Compound, Space group, Theory, Result
triclinic C12H9Ag3As2N2O12, No. 2, r2SCAN + spin-orbit coupling, valence-band spin splitting 0.00 meV; spin-splitting parameter α of the valence band 0.00 eV Å; conduction-band spin splitting 0.00 meV; spin-splitting strength α in the conduction band 0.00 eV Å
triclinic C10H10HgI2N4, No. 2, r2SCAN + spin-orbit coupling, valence-band spin splitting 0.00 meV; spin-splitting parameter α of the valence band 0.00 eV Å; conduction-band spin splitting 0.00 meV; spin-splitting strength α in the conduction band 0.00 eV Å
monoclinic SnCuBiSe3, No. 11, r2SCAN + spin-orbit coupling, valence-band spin splitting 0.00 meV; spin-splitting parameter α of the valence band 0.00 eV Å; conduction-band spin splitting 0.00 meV; spin-splitting strength α in the conduction band 0.00 eV Å
monoclinic La5O2NS4, No. 12, r2SCAN + spin-orbit coupling, valence-band spin splitting 0.00 meV; spin-splitting parameter α of the valence band 0.00 eV Å; conduction-band spin splitting 0.00 meV; spin-splitting strength α in the conduction band 0.00 eV Å
monoclinic CdC5ONH5Cl2, No. 15, r2SCAN + spin-orbit coupling, valence-band spin splitting 0.00 meV; spin-splitting parameter α of the valence band 0.00 eV Å; conduction-band spin splitting 0.00 meV; spin-splitting strength α in the conduction band 0.00 eV Å
orthorhombic PdRb2I3F, No. 38, r2SCAN + spin-orbit coupling, valence-band spin splitting 0.00 meV; spin-splitting parameter α of the valence band 0.11 eV Å; conduction-band spin splitting 0.00 meV; spin-splitting strength α in the conduction band 0.11 eV Å
weberite-type AlZnAg2F7, -, r2SCAN + spin-orbit coupling, valence-band spin splitting 0.00 meV; spin-splitting parameter α of the valence band 0.00 eV Å; conduction-band spin splitting 0.00 meV; spin-splitting strength α in the conduction band 0.00 eV Å
Zr3O3N2, Cmc21, r2SCAN + spin-orbit coupling, valence-band spin splitting 5 meV; conduction-band spin splitting 5 meV